Formula & Space group & Case & Theory & Calculated widest gap near the Fermi level [eV] & Calculated gap between filled and empty levels [eV] \\
\hline
Zn4S2SeTe & Pmm2 & neutral S vacancy, 32-atom cell & HSE06 & 2.008 & 2.008 \\